Relaxed structures from a DFT study of Ga on In's site at the P core of the 90° Shockley partial in InP (F-43m)

They can include metastable forms and reference structures, such as a clean host or a free molecule. Learned potentials proposed many of the starting structures, and made any amorphous part.

The defect in the dipole's cell (GaIn287P288, charge +2, net moment 2 μB), relaxed in r2SCAN:
576
Lattice="20.4103 -20.5032 0.021 22.9027 20.5032 -0.0398 0 0 16.707" pbc="T T T"
P 11.417 -10.691 0.025
P 18.674 -10.68 0.006
In 21.088 -9.823 0.004
P 21.14 -7.263 0.005
P 28.303 -7.255 0
In 8.953 -6.401 0.016
In 23.55 -6.396 0.002
In 30.701 -6.419 0.022
P 30.777 -3.854 0.002
P 37.695 -3.922 0.002
P 8.86 -3.837 0.012
P 23.702 -3.835 -0.002
In 18.93 -2.988 0
In 26.111 -2.954 -0.008
P 3.571 -0.445 0.024
P 19.328 -0.449 0.001
In 8.174 0.44 0.039
P 36.868 2.927 0.004
P 22.058 2.987 -0.009
P 15.005 3.108 -0.011
In 39.284 3.846 -0.023
In 17.385 3.909 -0.002
In 24.478 3.864 -0.015
P 17.44 6.448 0.006
P 24.592 6.418 -0.007
In 34.301 7.225 0.001
In 19.834 7.286 -0.005
In 27.013 7.261 -0.002
P 12.65 9.807 -0.015
P 19.841 9.836 0.002
P 27.05 9.822 -0.007
In 15.047 10.636 0.03
In 22.237 10.693 -0.011
In 29.472 10.663 0.008
P 29.441 13.231 -0.016
P 22.184 13.251 -0.017
In 17.394 14.033 -0.002
In 24.588 14.099 -0.023
In 19.641 17.494 -0.03
In 31.857 3.738 0.137
P 31.882 6.325 0.051
P 15.01 13.18 0.082
In 14.556 0.598 0.202
In 33.172 -3.068 0.297
P 33.863 -0.586 0.984
In 12.048 0.634 1.429
P 35.962 -0.615 1.774
P 12.749 -3.721 1.945
In 12.672 -6.314 2.038
P 30.179 -0.44 2
In 25.388 0.447 1.989
In 40.86 0.447 2.033
P 11.435 3.063 2.005
In 6.751 3.903 2.031
In 13.799 3.971 2.045
In 9.062 7.305 2.035
In 23.229 17.508 2.047
P 22.865 20.058 2.031
P 17.63 -17.509 2.09
In 20.038 -16.647 2.091
P 19.915 -14.094 2.091
P 27.088 -14.06 2.074
In 15.012 -13.293 2.1
In 22.318 -13.234 2.088
P 15.03 -10.707 2.094
P 22.291 -10.679 2.088
P 29.448 -10.664 2.079
In 31.86 -9.887 2.087
In 10.215 -9.79 2.116
In 17.457 -9.836 2.096
In 24.688 -9.81 2.088
P 31.846 -7.353 2.088
P 17.516 -7.265 2.1
P 24.733 -7.255 2.086
P 10.235 -7.199 2.101
In 19.944 -6.409 2.094
In 27.132 -6.396 2.084
P 5.22 -3.834 2.1
P 20.099 -3.846 2.098
P 27.258 -3.835 2.074
In 36.509 -3.129 2.1
In 7.642 -2.963 2.132
In 22.527 -2.969 2.081
In 29.66 -2.993 2.093
In 15.282 -2.945 2.065
P 15.858 -0.445 2.146
P 22.94 -0.427 2.058
In 4.759 0.434 2.114
In 18.249 0.428 2.125
P 4.397 2.977 2.071
P 18.495 2.982 2.089
P 25.696 2.994 2.061
In 35.498 3.657 2.089
In 28.149 3.826 2.069
In 20.894 3.854 2.086
P 35.489 6.269 2.073
P 20.998 6.41 2.086
P 28.236 6.391 2.08
P 13.844 6.495 2.083
In 30.675 7.218 2.135
In 16.254 7.278 2.095
In 23.401 7.278 2.084
P 16.247 9.819 2.116
P 23.433 9.837 2.082
P 30.705 9.803 2.096
In 18.64 10.668 2.093
In 25.844 10.689 2.08
P 18.588 13.219 2.094
P 25.809 13.252 2.07
In 20.974 14.087 2.076
In 28.225 14.103 2.074
P 20.844 16.643 2.058
In 34.23 -6.545 2.217
P 7.223 -0.412 2.22
P 32.979 2.726 2.267
P 34.174 -4.012 2.392
Ga 32.346 0.39 2.585
P 12.185 -0.403 3.85
In 28.866 0.439 4.011
In 37.097 0.424 4.002
In 11.606 -2.911 4.094
P 26.473 -0.432 4.117
P 39.581 -0.437 4.054
In 1.136 0.435 4.148
P 14.908 2.984 4.122
P 7.916 3.126 4.147
In 39.287 3.836 4.129
In 10.303 3.976 4.097
P 10.262 6.503 4.123
P 24.441 16.644 4.14
In 19.641 17.525 4.133
P 21.233 -17.519 4.179
In 23.623 -16.648 4.178
P 16.275 -14.108 4.181
P 23.508 -14.099 4.178
In 18.695 -13.248 4.178
In 25.896 -13.236 4.173
P 11.42 -10.702 4.194
P 18.678 -10.688 4.178
P 25.857 -10.689 4.175
In 28.25 -9.851 4.169
In 13.831 -9.786 4.173
In 21.091 -9.829 4.176
P 21.145 -7.27 4.176
P 28.254 -7.312 4.172
P 13.863 -7.196 4.154
In 30.667 -6.577 4.181
In 16.314 -6.377 4.185
In 23.551 -6.399 4.172
In 9.026 -6.284 4.19
P 30.667 -4.055 4.152
P 37.705 -3.897 4.199
P 16.433 -3.81 4.194
P 23.697 -3.842 4.166
P 9.054 -3.67 4.189
In 3.94 -3.007 4.18
In 18.904 -2.971 4.181
In 26.104 -2.977 4.157
P 3.548 -0.459 4.163
P 19.347 -0.437 4.24
In 14.645 0.425 4.203
In 21.786 0.436 4.177
P 22.077 2.986 4.167
P 29.335 2.957 4.183
P 36.848 2.963 4.152
In 17.311 3.838 4.167
In 24.496 3.857 4.154
P 31.88 6.309 4.235
P 17.403 6.394 4.183
P 24.609 6.418 4.165
In 34.303 7.21 4.163
In 12.663 7.312 4.171
In 19.803 7.252 4.174
In 27.029 7.274 4.165
P 12.643 9.844 4.175
P 19.826 9.807 4.177
P 27.075 9.844 4.164
In 15.055 10.627 4.213
In 22.222 10.676 4.171
In 29.499 10.708 4.175
P 22.175 13.234 4.164
P 29.504 13.294 4.157
In 17.396 14.051 4.186
In 24.576 14.086 4.156
In 8.261 0.619 4.32
In 31.837 3.72 4.325
P 15.028 13.163 4.266
In 32.95 -3.088 4.448
P 32.297 -0.575 4.961
In 10.965 0.632 5.797
P 30.246 -0.607 5.898
P 36.148 -0.504 6.146
In 29.615 -3.097 6.217
In 40.821 0.434 6.15
In 25.369 0.459 6.235
P 4.394 2.988 6.246
P 11.427 3.09 6.192
In 13.847 3.884 6.234
In 28.115 3.857 6.246
P 13.834 6.43 6.244
In 9.066 7.303 6.221
P 25.804 13.24 6.243
In 20.972 14.093 6.249
In 28.219 14.087 6.24
P 20.836 16.652 6.226
In 23.223 17.518 6.225
P 22.857 20.069 6.188
P 17.603 -17.517 6.263
In 20.019 -16.658 6.266
P 19.904 -14.103 6.27
P 27.089 -14.057 6.27
In 15.07 -13.228 6.271
In 22.309 -13.244 6.268
P 15.053 -10.659 6.259
P 22.281 -10.688 6.268
P 29.451 -10.661 6.259
In 31.856 -9.857 6.287
In 10.217 -9.794 6.28
In 17.48 -9.818 6.265
In 24.679 -9.821 6.262
P 17.533 -7.257 6.26
P 24.716 -7.268 6.263
P 31.845 -7.321 6.296
P 10.233 -7.201 6.277
In 19.958 -6.405 6.263
In 27.117 -6.43 6.263
In 12.67 -6.32 6.262
P 5.209 -3.854 6.26
P 27.217 -3.876 6.254
P 20.11 -3.848 6.258
P 12.738 -3.724 6.261
In 36.511 -3.051 6.277
In 7.628 -2.976 6.256
In 22.536 -2.975 6.256
In 15.248 -2.922 6.3
P 7.059 -0.455 6.296
P 22.951 -0.435 6.262
In 4.657 0.439 6.256
In 18.099 0.434 6.306
P 18.475 2.977 6.258
P 25.678 3.004 6.254
In 20.886 3.842 6.25
In 35.636 3.835 6.283
In 6.756 3.905 6.266
P 20.995 6.401 6.259
P 28.227 6.413 6.262
P 35.557 6.395 6.256
In 30.667 7.238 6.298
In 16.235 7.258 6.274
In 23.401 7.266 6.252
P 16.241 9.803 6.299
P 23.432 9.827 6.256
P 30.702 9.816 6.266
In 18.637 10.654 6.266
In 25.843 10.677 6.252
P 18.593 13.204 6.265
In 34.234 -6.503 6.361
P 15.619 -0.377 6.408
P 33.215 2.932 6.43
P 34.182 -3.958 6.469
In 33.85 0.454 6.759
P 10.535 -0.472 8.064
P 26.656 -0.427 8.25
In 29.152 0.443 8.167
In 37.365 0.407 8.183
In 25.895 -13.199 8.349
In 28.276 -9.806 8.346
P 13.893 -7.23 8.331
P 16.481 -3.842 8.347
P 23.704 -3.834 8.346
In 11.283 -2.953 8.263
In 26.113 -2.954 8.334
P 39.753 -0.453 8.284
In 1.125 0.428 8.339
In 21.751 0.439 8.329
P 7.939 2.997 8.326
P 22.059 2.987 8.345
P 29.391 2.982 8.305
P 15.005 3.108 8.343
In 10.283 3.946 8.296
In 24.479 3.863 8.34
In 39.293 3.853 8.327
P 24.594 6.417 8.347
P 10.254 6.476 8.305
In 34.308 7.24 8.348
In 12.662 7.276 8.33
In 19.834 7.287 8.35
P 12.649 9.81 8.339
P 27.051 9.822 8.347
In 22.237 10.693 8.345
P 29.442 13.23 8.336
P 22.183 13.252 8.339
In 24.587 14.1 8.331
P 24.458 16.659 8.313
In 19.641 17.494 8.323
P 21.228 -17.523 8.354
In 23.618 -16.653 8.357
P 16.282 -14.092 8.363
P 23.515 -14.098 8.355
In 18.7 -13.237 8.361
P 11.42 -10.679 8.376
P 18.677 -10.676 8.359
P 25.877 -10.652 8.351
In 13.843 -9.806 8.354
In 21.091 -9.82 8.356
P 21.142 -7.261 8.356
P 28.303 -7.255 8.353
In 8.953 -6.401 8.368
In 16.336 -6.4 8.351
In 23.551 -6.395 8.352
In 30.702 -6.416 8.372
P 30.782 -3.852 8.354
P 37.696 -3.927 8.354
P 8.861 -3.837 8.365
In 3.966 -2.995 8.354
In 18.932 -2.987 8.351
P 3.571 -0.445 8.379
P 19.331 -0.448 8.352
In 8.174 0.44 8.393
P 36.881 2.937 8.352
In 17.385 3.909 8.352
P 17.44 6.449 8.361
P 31.885 6.352 8.393
In 27.016 7.261 8.353
P 19.84 9.836 8.357
In 15.044 10.646 8.383
In 29.474 10.662 8.357
P 15.003 13.193 8.435
In 17.393 14.03 8.35
In 31.87 3.773 8.468
In 33.184 -3.079 8.638
In 14.557 0.599 8.556
P 33.925 -0.607 9.227
In 12.048 0.634 9.783
P 35.992 -0.625 10.093
P 12.75 -3.719 10.298
P 30.049 -0.492 10.348
In 25.389 0.446 10.335
P 17.629 -17.508 10.445
In 20.037 -16.648 10.446
P 19.914 -14.096 10.445
P 27.087 -14.06 10.427
In 22.316 -13.237 10.442
P 15.038 -10.689 10.448
P 22.287 -10.683 10.441
P 29.448 -10.664 10.432
In 31.859 -9.882 10.441
In 17.465 -9.827 10.449
In 24.684 -9.817 10.441
P 24.722 -7.264 10.439
P 31.843 -7.348 10.443
In 19.947 -6.405 10.446
In 27.12 -6.414 10.437
In 12.673 -6.311 10.391
P 27.227 -3.857 10.426
P 20.101 -3.844 10.45
In 22.529 -2.969 10.43
In 29.623 -3.032 10.44
In 15.284 -2.944 10.419
P 22.941 -0.427 10.407
In 40.855 0.447 10.395
P 4.396 2.977 10.425
P 18.496 2.981 10.442
P 25.703 2.992 10.413
P 11.435 3.064 10.359
In 35.544 3.716 10.438
In 28.16 3.82 10.422
In 6.751 3.903 10.384
In 20.895 3.854 10.439
In 13.798 3.972 10.398
P 35.509 6.313 10.425
P 21 6.41 10.44
P 28.24 6.388 10.433
P 13.843 6.496 10.437
In 9.062 7.306 10.388
In 16.252 7.282 10.448
In 23.402 7.277 10.438
P 23.434 9.836 10.435
P 30.707 9.808 10.449
In 18.639 10.669 10.447
In 25.845 10.689 10.434
P 18.586 13.22 10.449
P 25.809 13.252 10.424
In 20.972 14.088 10.43
In 28.226 14.101 10.427
P 20.841 16.645 10.413
In 23.227 17.509 10.402
P 22.861 20.059 10.389
In 15.03 -13.27 10.453
In 10.217 -9.785 10.469
P 17.519 -7.258 10.453
P 10.236 -7.195 10.454
P 5.22 -3.835 10.454
In 36.511 -3.135 10.453
In 7.642 -2.964 10.486
P 15.86 -0.444 10.499
In 4.757 0.434 10.469
In 18.253 0.428 10.478
In 30.676 7.225 10.486
P 16.244 9.824 10.468
In 34.225 -6.53 10.574
P 7.222 -0.413 10.574
P 33.035 2.882 10.608
P 34.163 -3.994 10.761
In 32.355 0.413 10.993
P 12.186 -0.403 12.204
In 11.607 -2.911 12.448
P 39.559 -0.436 12.411
In 28.824 0.43 12.382
In 37.067 0.423 12.358
P 21.23 -17.52 12.535
In 23.621 -16.65 12.533
P 16.276 -14.108 12.535
P 23.506 -14.101 12.532
In 18.695 -13.249 12.532
In 25.894 -13.239 12.526
P 11.423 -10.692 12.55
P 18.677 -10.689 12.532
P 25.854 -10.693 12.529
In 28.248 -9.856 12.524
In 13.834 -9.779 12.528
In 21.09 -9.831 12.53
P 21.14 -7.273 12.53
P 28.248 -7.319 12.527
P 13.864 -7.191 12.508
In 30.66 -6.582 12.538
In 16.316 -6.374 12.539
In 23.545 -6.403 12.526
In 9.027 -6.284 12.545
P 30.642 -4.061 12.513
P 16.435 -3.808 12.548
P 23.685 -3.847 12.52
P 9.055 -3.67 12.543
In 3.94 -3.008 12.533
In 18.907 -2.971 12.535
In 26.09 -2.983 12.511
P 3.546 -0.459 12.518
P 26.438 -0.437 12.48
In 1.132 0.434 12.506
In 21.791 0.435 12.531
P 29.351 2.947 12.534
P 14.907 2.984 12.476
P 22.08 2.985 12.52
P 36.849 2.967 12.509
P 7.916 3.126 12.5
In 17.311 3.838 12.52
In 39.288 3.835 12.487
In 24.5 3.853 12.507
In 10.303 3.977 12.451
P 17.403 6.394 12.534
P 24.612 6.415 12.518
P 10.262 6.504 12.476
In 34.309 7.223 12.521
In 12.662 7.313 12.524
In 19.803 7.252 12.527
In 27.032 7.273 12.518
P 12.642 9.845 12.528
P 19.826 9.807 12.531
P 27.076 9.842 12.517
In 22.222 10.676 12.524
In 29.501 10.707 12.531
P 22.174 13.234 12.517
P 29.505 13.292 12.511
In 17.393 14.051 12.542
In 24.575 14.086 12.51
P 24.44 16.644 12.494
In 19.636 17.528 12.488
P 37.701 -3.896 12.557
P 19.351 -0.437 12.594
In 14.646 0.425 12.556
P 31.878 6.341 12.6
In 15.053 10.631 12.566
P 15.024 13.168 12.62
In 8.262 0.619 12.673
In 31.847 3.762 12.692
In 32.927 -3.117 12.842
P 32.251 -0.63 13.48
In 10.965 0.632 14.15
P 30.17 -0.627 14.293
P 36.101 -0.504 14.511
In 40.805 0.431 14.507
P 11.427 3.09 14.545
P 22.846 20.069 14.544
P 17.599 -17.519 14.621
In 20.016 -16.661 14.621
P 19.901 -14.105 14.625
P 27.088 -14.058 14.624
In 15.068 -13.23 14.624
In 22.306 -13.247 14.623
P 15.052 -10.661 14.613
P 22.277 -10.691 14.622
P 29.45 -10.662 14.614
In 31.855 -9.859 14.642
In 10.217 -9.794 14.638
In 17.479 -9.82 14.619
In 24.674 -9.827 14.616
P 17.531 -7.258 14.614
P 24.707 -7.275 14.618
P 10.233 -7.202 14.633
In 19.956 -6.406 14.618
In 27.107 -6.442 14.618
In 12.67 -6.32 14.617
P 5.21 -3.854 14.613
P 27.188 -3.891 14.612
P 20.108 -3.849 14.614
P 12.738 -3.725 14.615
In 29.579 -3.119 14.584
In 7.628 -2.976 14.61
In 22.534 -2.976 14.614
In 36.506 -3.048 14.633
P 7.06 -0.455 14.649
P 22.948 -0.437 14.624
In 4.658 0.439 14.609
In 25.364 0.458 14.607
P 4.395 2.987 14.6
P 18.475 2.977 14.61
P 25.68 3.002 14.608
In 20.886 3.841 14.602
In 35.632 3.833 14.64
In 6.756 3.905 14.619
In 13.846 3.883 14.587
In 28.119 3.853 14.594
P 13.834 6.43 14.597
P 20.996 6.4 14.612
P 28.227 6.411 14.616
P 35.554 6.393 14.612
In 9.066 7.302 14.575
In 16.236 7.257 14.625
In 23.401 7.266 14.603
P 16.242 9.802 14.649
P 23.432 9.826 14.608
P 30.702 9.818 14.628
In 18.636 10.654 14.619
In 25.844 10.676 14.605
P 18.592 13.205 14.62
P 25.804 13.239 14.595
In 20.972 14.094 14.601
In 28.219 14.087 14.593
P 20.835 16.654 14.579
In 23.221 17.519 14.578
P 31.844 -7.322 14.652
In 34.234 -6.513 14.724
In 15.249 -2.923 14.654
In 18.101 0.434 14.659
In 30.664 7.24 14.671
P 34.185 -3.968 14.848
P 15.62 -0.377 14.762
P 33.211 2.932 14.797
In 33.817 0.457 15.209
P 10.535 -0.472 16.417
In 29.158 0.438 16.548
In 37.335 0.395 16.546
In 11.282 -2.953 16.616
P 39.732 -0.456 16.642
P 26.663 -0.429 16.621
In 10.283 3.945 16.65
P 21.229 -17.523 16.707
In 23.619 -16.653 16.71
P 16.275 -14.099 16.717
P 23.515 -14.098 16.709
In 18.695 -13.241 16.716
In 25.895 -13.199 16.703
P 25.876 -10.653 16.705
In 13.839 -9.813 16.71
In 28.276 -9.806 16.701
P 13.891 -7.235 16.686
In 16.334 -6.404 16.706
P 16.48 -3.845 16.702
In 3.966 -2.995 16.707
In 1.125 0.428 16.689
In 21.747 0.439 16.688
P 7.939 2.997 16.68
P 29.375 2.979 16.661
P 10.254 6.475 16.659
In 12.662 7.273 16.684
P 24.459 16.659 16.665
